HSE06 + spin-orbit coupling run on chalcopyrite CdSiSb2 finished: S_undoped(600 K) with DOS scattering = -654 uV/K, S_undoped(900 K) with DOS scattering = -399 uV/K
r²SCAN run on wolframite-type gallium niobate finished: slope of ω(P) for the highest-energy phonon = 4.3 cm-1/GPa, mode Grüneisen parameter γ of the highest optical phonon = 1.10, γ_min for phonon modes with ω ≥ 50 cm-1 = -1.84, bulk modulus B = 211 GPa
r²SCAN run on ZnBe2Se3 (space group Cc), absolute temperature 600 K finished: frequency at which the normalised accumulated lattice thermal conductivity reaches 50% = 51 1/cm, frequency at which the normalised accumulated lattice thermal conductivity reaches 90% = 154 1/cm
r2SCAN+U run on Ba3Mn2HfO9 (space group P63/mmc), at 300 K finished: phonon frequency below which 50% of the heat is carried for a grain size of 100 nm = 72 1/cm, phonon frequency below which 90% of the heat is carried for a grain size of 100 nm = 291 1/cm
r2SCAN+rVV10 run on MnN2Se2 (space group C2/m) finished: phonon free energy Fph(50 K) = 53 meV per atom, phonon free energy Fph(100 K) = 47 meV per atom, phonon free energy Fph(200 K) = 25 meV per atom, phonon free energy Fph(298 K) = -9 meV per atom, phonon free energy Fph(600 K) = -152 meV per atom, phonon free energy Fph(1000 K) = -397 meV per atom
r²SCAN run on Cd2UO5 (space group C2/c) finished: largest ωLO among the polar modes = 734 1/cm
r²SCAN run on Ba2BiScO6 (space group Fm-3m) finished: average second-order on-site IFC of Ba atoms = 93 N/m, average second-order on-site IFC of Bi atoms = 497 N/m, average second-order on-site IFC of Sc atoms = 226 N/m, average second-order on-site IFC of O atoms = 148 N/m
r²SCAN run on PdP2O7 (space group P21/c), at 300 K finished: phonon frequency below which 50% of the heat is carried for a grain size of 100 nm = 75 1/cm, phonon frequency below which 90% of the heat is carried for a grain size of 100 nm = 216 1/cm
r2SCAN + spin-orbit coupling run on BaNbO2N (space group P4mm), valence-band holes finished: thermopower at 300 K for a doping level of 1e+18 cm⁻³ = 720 uV/K, thermopower at 300 K for a doping level of 1e+19 cm⁻³ = 522 uV/K, thermopower at 300 K for a doping level of 1e+20 cm⁻³ = 326 uV/K, thermopower at 300 K for a doping level of 1e+21 cm⁻³ = 152 uV/K
r²SCAN run on Sr2Hf3O8 (space group C2/m) finished: slope of ω(P) for the highest-energy phonon = 4.8 cm-1/GPa, mode Grüneisen parameter γ of the highest optical phonon = 0.83, γ_min for phonon modes with ω ≥ 50 cm-1 = -0.1, bulk modulus B = 115 GPa
HSE06 + spin-orbit coupling run on ordered ZnTe0.5Se0.5 (space group P3m1), n-type conduction finished: thermopower at 900 K for a doping level of 1e+18 cm⁻³ = -396 uV/K, thermopower at 900 K for a doping level of 1e+19 cm⁻³ = -208 uV/K, thermopower at 900 K for a doping level of 1e+20 cm⁻³ = -74 uV/K
r²SCAN run on wurtz-stannite Cu2CdSiS4 finished: temperature coefficient of the conduction band edge at 300 K (fixed lattice) = -0.18 meV/K, zero-point shift ΔE_CBM excluding lattice expansion = -43 meV, CB edge energy shift ΔEc at 300 K excluding lattice expansion = -79 meV